Computed values

Task: estimate the PET-MAD-S 1.6 (machine-learned potential) result for BaCaW2O8 (I-4).
Answer: min. optical phonon freq. at Γ (imag. as negative) 67.04 cm^-1

Q: What does LDA give for a sheet of TaTe2 (+1.5% biaxial strain in its plane)?
A: The min. optical phonon freq. at Γ (imag. as negative) is 96.69 cm^-1.

Q: What does revPBE give for CdHgSTe (P3m1)?
A: The min. optical phonon freq. at Γ (imag. as negative) is 20.15 cm^-1.

Task: estimate the GGA-PBEsol result for chalcopyrite CuGaSe2 (I-42d) (+1% uniaxial strain along [001], other dimensions held).
Answer: min. optical phonon freq. at Γ (imag. as negative) 64.62 cm^-1

Task: estimate the rigid-ion Morse (force field) result for brookite TiO2 (Pbca).
Answer: min. optical phonon freq. at Γ (imag. as negative) 149.1 cm^-1

Q: What does PET-OMat-S (machine-learned potential) give for O3-NaVS2 (remark: not the ground state)?
A: The min. optical phonon freq. at Γ (imag. as negative) is 134.3 cm^-1.

Task: estimate the LDA result for RuNiSi2 (P21).
Answer: min. optical phonon freq. at Γ (imag. as negative) 144.4 cm^-1

Task: estimate the r²SCAN result for a sheet of AlBN2.
Answer: min. optical phonon freq. at Γ (imag. as negative) 195.8 cm^-1

Task: estimate the LDA result for ordered Zr0.5Ti0.5NCl (Pmm2).
Answer: min. optical phonon freq. at Γ (imag. as negative) 83.51 cm^-1

Q: What does Stillinger-Weber (force field) give for CdHg2Se3 (cadmium mercury selenide) (P3m1)?
A: The min. optical phonon freq. at Γ (imag. as negative) is 40.69 cm^-1.

Task: estimate the GGA-PBEsol result for Al5P4As (I-4).
Answer: min. optical phonon freq. at Γ (imag. as negative) 134.0 cm^-1, orientationally averaged electronic relative permittivity εr,∞ 8.566 and static refractive index n(0) averaged over directions 2.927

Task: estimate the SevenNet-0 (machine-learned potential) result for ordered ZnGa0.5Al1.5O4 (Cm).
Answer: min. optical phonon freq. at Γ (imag. as negative) 107.1 cm^-1

Q: What does PET-OMat-S (machine-learned potential) give for MgGeN2 (P3m1) (at 8 GPa)?
A: The min. optical phonon freq. at Γ (imag. as negative) is 141.4 cm^-1.

Q: What does GGA-PBEsol give for Tl2OsBr6 (thallium osmium bromide) (Fm-3m)?
A: The min. optical phonon freq. at Γ (imag. as negative) is -28.07 cm^-1.

Q: What does revPBE+D3 give for MgZnO2 (Pmn21) (-3% uniaxial strain along [010], other dimensions held)?
A: The min. optical phonon freq. at Γ (imag. as negative) is 91.58 cm^-1.

Task: estimate the CHGNet 0.3.0+D3(BJ) (machine-learned potential) result for Sc2AlN3 (scandium aluminum nitride) (P-3m1) (ε_[0001] = -0.8%, uniaxial).
Answer: min. optical phonon freq. at Γ (imag. as negative) 133.5 cm^-1